Formula, Space group, Functional, "Spin polarisation of the current, negative for the minority spin [%]", Lowest plasma frequency of any direction [eV], Highest plasma frequency of any direction [eV], Resistivity times mean free path [10⁻¹⁶ Ω m²], "Resistivity times mean free path, along the best axis [10⁻¹⁶ Ω m²]", "Resistivity times mean free path, along the worst axis [10⁻¹⁶ Ω m²]"
HfNi₄Cu, "R3m, #160", r2SCAN meta-GGA, 5, 2.67, 3.16, 15.0, 13.8, 18.2
ScCo, Pm-3m, r2SCAN meta-GGA, 0.00, 3.52, 3.52, 20.7, 20.7, 20.7
D022 TaAl₃, -, r2SCAN meta-GGA, 0.00, 1.88, 1.95, 58.5, 50.1, 63.9
Hf₂NiAl₃, "R3̄m, #166", r2SCAN meta-GGA, 0.00, 1.77, 2.56, 32.6, 27.7, 50.4
eta2-CuAl, "C2/m, #12", r2SCAN meta-GGA, 0.00, 5.78, 7.15, 12.4, 11.0, 16.2
Ca3Co4Si4, I-43m, r2SCAN meta-GGA, 0.00, 2.25, 2.25, 23.2, 23.2, 23.2
TiMnAl, Imma, r2SCAN meta-GGA, 40, 2.99, 4.24, 12.9, 10.6, 19.3
Ac2Al9, I4/mmm, r2SCAN meta-GGA, 0.00, 1.94, 4.59, 20.4, 15.2, 64.4
MoRe₃Al₂, "P4mm, #99", r2SCAN meta-GGA, 0.00, 2.94, 4.71, 15.1, 11.8, 35.5
ScNi₅, "F4̄3m, #216", r2SCAN meta-GGA, 15, 3.24, 3.24, 12.9, 12.9, 12.9